Simulation summary

Formula & Theory & Remark & Dens. [g cm⁻³] & Young's modulus of elasticity [GPa] & Mean number of nearest neighbours around a cation & Mean bond length [Å] & Formation energy relative to the pure elements [eV/atom] \\
\hline
amorphous Hf$_{20.3}$Sr$_{11.5}$Sc$_{6.5}$O$_{61.8}$ & r2SCAN+rVV10 & a learned potential made the glass & 7.024 & 112.712 & 6.185 & 2.249 & -3.650 \\
amorphous Bi$_{22.6}$La$_{9.4}$Nb$_{5.7}$O$_{62.3}$ & r2SCAN+rVV10 & a learned potential made the glass & 7.234 & 49.329 & 5.443 & 2.283 & -2.203 \\